Calculated properties

At the r2SCAN with spin–orbit coupling level, SrCaGe in Pnma (remark: The undoped crystal's own electrons and holes change the coefficient by 10 μV/K or more up to 10¹⁸ per cm³ at 600 K and up to 10¹⁹ at 900 K, and the second set's often at heavier doping and lower temperature too. Those values, of which some even have their sign reversed, hang on the gap, and on giving electrons and holes the same relaxation time. r2SCAN usually makes a gap too narrow. HSE06 gives these bands a gap of 0.86 eV) shows a σ/τ (undoped, 600 K) of 0.0062 ×10¹⁸ per Ω m s and a σ/τ (undoped, 900 K) of 0.12 ×10¹⁸ per Ω m s.